Calculated properties

| crystal | symmetry | method | remark | result |
|---|---|---|---|---|
| trigonal Co₂Zn₂Ge | P3̄m1 | HSEsol | - | atomic volume 12.9 Å3/atom |
| trigonal VZrS₃Te | P3m1 | r²SCAN+D3(BJ) | without LO-TO splitting | top zone-centre optical mode 359 cm^-1 |